Calculated properties

When mercury-site gallium (Ga_Hg) in ordered Hg0.25Zn0.75Te (space group Pmn2_1, no. 31) (sublattice concentration 1/4) is calculated with GGA-PBEsol (remark: doubtful), the substitutional energy is 0.42 eV. We ran r²SCAN on a neutral vacancy on the copper sublattice (V_Cu) in Li3CuCl4 (space group R3m, no. 160) (32 atoms per supercell) and found that its total magnetization of the cell is 1 Bohr magnetons and its highest spin magnetic moment among all atomic sites is 0.257 Bohr magnetons. We ran rigid-ion Morse (force field) on ordered Ba1.5Sr0.5MgSi2O7 (space group Cm, no. 8) and found that its ΔE_mix vs. P-421m Ba2MgSi2O7 and P-421m Sr2MgSi2O7 is -0.963 meV per atom. When Y4Ir2Pd(10-11) surface (space group R-3m, no. 166) (8.2 Å thick film) is calculated with r²SCAN, the surface energy per unit area is 1.41 J m⁻². We ran r²SCAN on the (110) surface of CuAl8 (space group I4/mmm) (11.9 Å film) and found that its surface energy per unit area is 1.09 J m⁻². Experimentally, bulk SrBi2O6 (P-31m) has an optical gap of 1.93 eV (diffuse reflectance). We ran HSE on the (10-11) surface of SrBi2O6 (space group P63/mcm) (8.8 Å film) and found that its calculated band gap is 2.46 eV. When LuIrSn(10-10) surface (space group P-62m, no. 189) (12.9 Å thick film) is calculated with optB88-vdW (remark: doubtful: it includes the strain energy of another functional's geometry), the surface energy per unit area is 1.43 J m⁻². When ruthenium-site calcium (Ca_Ru) in CsCl-type ruthenium monosilicide (space group Pm-3m, no. 221) (sublattice concentration 1/16) is calculated with HSE, the D(E) averaged from about 0.4 eV below to about 0.4 eV above E_F is 0.156 states/eV per atom. We ran WC on barium-site calcium (Ca_Ba) (site 2 of 2) in Ba3ZrFe2O9 (space group P-3m1, no. 164) (sublattice concentration 1/9) (remark: doubtful: the cells may differ in a second way, such as a distortion that only some of them made, so their differences needn't come from the stated change) and found that its highest spin magnetic moment among all atomic sites is 3.735 Bohr magnetons. When a neutral vacancy on the scandium sublattice (V_Sc) in Sc2PdGa3 (space group P6_3/mmc, no. 194) (36-atom cell, chemical potentials of the pure elements) is calculated with PET-OMAD-S (machine-learned potential), the formation enthalpy is 1.93 eV. We ran GGA-PBEsol on the (11-20) surface of HgInPSe (space group R3m) (10.5 Å film) and found that its E_vac − E_CBM is 4.53 eV. When Ni4CuAuAl10 (space group C2, no. 5) is calculated with EAM (force field), the V/N is 15.2 Å³ per atom. We ran HSE on tellurium-site bromine (Br_Te) (next to 1 Pd, 2 Pt and 1 Se) in PtPdTe2Se2 (space group Pc, no. 7) (sublattice concentration 1/8) (remark: doubtful: it includes the strain energy of another functional's geometry) and found that its substitutional energy is 0.32 eV. We ran r2SCAN+SOC on 4H-elemental silver (space group P6_3/mmc, no. 194) and found that its D(E) averaged from about 0.4 eV below to about 0.4 eV above E_F is 0.248 states/eV per atom. When FrLi2As (space group Pmmn, no. 59) is calculated with GGA-PBEsol (remark: doubtful), the m_h* (harmonic average over directions) is 0.325 m₀. When Na5HCl4(11-20) surface (space group R-3m, no. 166) (7.8 Å thick film) is calculated with PET-OMat-S+D3(BJ) (machine-learned potential), the surface energy per unit area is 0.46 J m⁻². When a neutral native aluminum interstitial (Al_i) in CdAl2S3Se (space group P1, no. 1) (35-atom cell, chemical potentials of the pure elements) is calculated with r2SCAN+D4 (remark: doubtful: it includes the strain energy of another functional's geometry), the formation enthalpy is 3.06 eV. We ran MACE-MPA-0 (machine-learned potential) on WMoC (space group P-3m1, no. 164) and found that its c44 is 107.4 GPa, its ν_H is 0.320, its aggregate compressional wave velocity V_P is 5.670 km s⁻¹, its polycrystalline shear wave velocity is 2.916 km s⁻¹ and its Debye temperature from elastic constants is 418.6 K. When CoNi4Ag3 (space group Cmmm, no. 65) is calculated with HSE, the highest spin magnetic moment among all atomic sites is 2.021 Bohr magnetons. We ran r²SCAN on selenium-site phosphorus (P_Se) (site 2 of 3) in ordered In2S1.5Se1.5 (space group Cm, no. 8) (sublattice concentration 1/9) and found that its unit-cell edge length a is 13.46 Å, its lattice constant b is 4.084 Å, its length of lattice vector c is 11.46 Å, its mean distance between the dopant and its 3 nearest neighbours is 2.548 Å and its volumetric strain based on volume per atom is -0.255 %. We ran HSE on KRhTe2(11-20) surface (space group R3m, no. 160) (8.2 Å thick film) and found that its E_vac − E_CBM is 3.19 eV. When Pd2Au (space group C2/c, no. 15) is calculated with r²SCAN, the minimum nearest-neighbour distance is 2.771 Å. When a neutral strontium-on-lanthanum antisite defect (Sr_La) (site 2 of 3) in SrLa3Au4 (space group P4/mmm, no. 123) (32-atom cell, chemical potentials of the pure elements) is calculated with PET-OMat-S (machine-learned potential), the formation enthalpy is 0.02 eV. We ran HSE12s on BaBi3(311) surface (space group Pm-3m, no. 221) (7.6 Å thick film) and found that its calculated band gap is 0.00 eV. We ran GGA-PBEsol on a film, in (001) orientation, of Hf4VC5 (approximately 11 Å thick, {100} in cubic notation, with boron replacing the outermost carbon) and found that its average distance from each atom to its closest neighbor is 2.188 Å, its z_max − z_min of the atomic positions is 9.156 Å and its separation between a replacement atom and the closest atom in the rest of the thin film is 2.276 Å. When SrAu2SnS4(100) surface (space group I222, no. 23) (16.2 Å thick film) is calculated with GGA-PBEsol, the calculated lowest direct bandgap is 0.902 eV. When TiNb3Al12 (space group Im-3m, no. 229) is calculated with LDA, the D(E) averaged from about 0.4 eV below to about 0.4 eV above E_F is 0.574 states/eV per atom. When BiInTeS2 (space group Pm, no. 6) is calculated with rVV10, the average distance between S and its 3 nearest neighbours is 2.740 Å and the average distance between Te and its 3 nearest neighbours is 3.063 Å. When sulfur-site arsenic (As_S) in KHS (potassium hydrogen sulfide) (space group Cmcm, no. 63) (sublattice concentration 1/8) is calculated with HSE, the unit-cell edge length a is 4.705 Å, the lattice constant b is 7.145 Å, the length of lattice vector c is 8.545 Å, the average distance from the impurity site to its closest neighbour is 1.533 Å and the volumetric strain based on volume per atom is 2.797 %. When CdI2-type nickel dioxide is calculated with r2SCAN50, the calculated width of the largest electronic gap close to E_F is 5.781 eV and the calculated electronic gap between occupied and empty levels is 5.781 eV. When CaYCuTe3(010) surface (space group P2_1/m, no. 11) (8.4 Å thick film) is calculated with r²SCAN, the surface energy per unit area is 0.62 J m⁻². When a neutral gallium-on-phosphorus antisite defect (Ga_P) (site 3 of 8) in ordered Ga0.75Al0.25P (space group P3m1, no. 156) (48 atoms per supercell) is calculated with LDA, the calculated electronic gap between occupied and empty levels is 0.000 eV.